When a surface Hf atom (bonded to 6 O, and to O of the adsorbate; 1.9 Å below the adsorbate-free surface's top heavy atom) beside intact adsorbed RuO4 on hydroxylated (-111) surface of monoclinic HfO₂ (2.3 terminal OH/nm², 2.3 bridging OH/nm², 2.3 H₂O/nm²) (surface coverage 0.76 nm⁻²) is calculated with HSE06 ΔSCF on r²SCAN+rVV10 geometries (remark: its lab check passed, but had no case like this; a bond of the surface opens; less sure for a transition metal in a compound), the Hf 4f7/2 binding energy shift relative to the substrate peak is 0.13 eV.